an indium(101)/zinc gallate (111) stack was studied in r2SCAN+rVV10, where its shortest nearest-neighbor distance across the interface equals 2.23 Å and its interfacial dipole equals 1.18 eV.

In0.375Ga0.625As0.625P0.375/In0.5625Al0.3125Ga0.125P on GaAs(001) was studied in HSE06 + spin-orbit coupling, where its CBM of In0.5625Al0.3125Ga0.125P relative to In0.375Ga0.625As0.625P0.375 equals 0.423 eV, its VBM of In0.375Ga0.625As0.625P0.375 relative to In0.5625Al0.3125Ga0.125P equals 0.539 eV, its theoretical band gap E_g of In0.375Ga0.625As0.625P0.375 equals 1.25 eV and its theoretical band gap E_g of In0.5625Al0.3125Ga0.125P equals 2.21 eV.

Within r2SCAN+rVV10 with HSE06 band edges, Fm-3m NaCl(100) on R-3m Ca2PI(10-14) is found to have a VBM of NaCl relative to Ca2PI of -3.80 eV and a CBM of NaCl relative to Ca2PI of 0.558 eV.

Within r2SCAN+rVV10 with HSE06 band edges, molybdenum diselenide (0001) covered by titanium dioxide (110) (P4_2/mnm) is found to have a VBM of TiO2 relative to MoSe2 of -2.45 eV and a CBM of TiO2 relative to MoSe2 of -0.482 eV.

Ag2SiS3(001) covered by tantalum oxynitride (11-1) was studied in r2SCAN+rVV10 with HSE06 band edges, where its VBM of TaON relative to Ag2SiS3 equals -1.14 eV and its CBM of TaON relative to Ag2SiS3 equals -0.571 eV.

Within DFT-r2SCAN, Cr5B6 [#65] is found to have a ΔE_f of -0.39 eV per atom.

Pt3Nb on a-Al2O3 was studied in DFT-r2SCAN (remark: a learned potential made the glass; this method failed a lab check: effective work function on HfO₂), where its effective gate work function φ_m,eff equals 4.90 eV.

Within DFT-r2SCAN, MoNiP [P-62m] is found to have an incompressibility of 256 GPa.